Simulation summary

Q: What does DFT (PBEsol) give for YLuSi2O7 (C2/m)?
A: The effective mass of electrons is 0.48 mₑ.

Task: estimate the rigid-ion Morse (force field) result for MgZnO2 (Pmc21) (ε_[100] = +2%, uniaxial).
Answer: E_strain 1.228 meV per atom and uniaxial tensile stress (negative in compression) 1.637 GPa

Q: What does DFT (PBEsol) give for RbKS3 (Cmc21)?
A: The minimum optical phonon frequency ω_min at the Γ point (imaginary modes negative) is 52.42 1/cm, the average high-frequency dielectric constant is 4.212 and the polarization-averaged long-wavelength refractive index is 2.052.

Q: What does DFT-LDA give for HfTi2O6 (I4/mmm)?
A: The volume is 9.4 Å3/atom.

Task: estimate the DFT (PBE) result for ScSi2NbO8 (I-4m2).
Answer: direction-averaged hole mass mh (harmonic mean) 2.562 mₑ

Q: What does SCAN give for Ca2SbTaO6 (P4/mmm) (remark: doubtful: it includes the strain energy of another functional's geometry)?
A: The formation energy is -2.48 eV/atom.

Q: What does WC give for CoNiTe2 (P-3m1) (ε_[0001] = -2%, uniaxial)?
A: The calculated band-gap energy is 0.00 eV.

Q: What does DFT-LDA give for B2 CoFe?
A: The density of states within about 0.2 eV of the Fermi energy is 0.934 states/eV per atom, the mean Fermi velocity ⟨vF⟩ is 3.399 10⁵ m/s, the degree of spin polarisation around EF is -68.36 % and the maximum local spin moment is 2.560 μ_B.
In experiments on it, the ordered moment is 3 μB (B2, for Fe, ordered alloy, approximate value, polarised neutron diffraction).

Task: estimate the SevenNet-0 (machine-learned potential) result for Zr3SiO8 (R-3m).
Answer: volume 10.6 Å3/atom

Q: What does DFT (r2SCAN) give for RbWP2F (P4/mmm)?
A: The volume is 20.1 Å3/atom.

Task: estimate the rev-vdW-DF2 result for Ba2TiSnO6 (P4/mmm) (ε_[001] = +3%, uniaxial).
Answer: calculated band-gap energy 1.99 eV

Task: estimate the MACE-MPA-0 (machine-learned potential) result for CsVO2 (P4/mmm) (remark: not the ground state).
Answer: Hill-averaged shear modulus GH 18.88 GPa, aggregate Young's modulus Y (VRH) 50.89 GPa, elastic constant C11 119.1 GPa, elastic constant C12 55.92 GPa, elastic constant C13 31.68 GPa and elastic constant C33 62.95 GPa

Q: What does WC give for a nanosheet of TiVO4 (uniaxial strain of -1.5% in the sheet plane, transverse to the shortest primitive vector)?
A: The density of states within about 0.2 eV of the Fermi energy is 0.598 states/eV per atom, the degree of spin polarisation around EF is 99.99 % and the maximum local spin moment is 0.755 μ_B.

Task: estimate the DFT (PBEsol) result for ScInN2 (P3m1) (+0.75% biaxial strain in the (0001) plane).
Answer: volume 14.8 Å3/atom

Task: estimate the PW91 result for Ru2Al3 (P63/mmc).
Answer: density of states within about 0.2 eV of the Fermi energy 0.496 states/eV per atom

Q: What does DFT (r2SCAN) give for Be2Ir4GaAl (R-3m) ((0001) biaxial strain, ε = -0.8%)?
A: The density of states within about 0.2 eV of the Fermi energy is 0.219 states/eV per atom, the E_strain is 2.246 meV per atom and the average in-plane stress (tensile positive) is -3.558 GPa.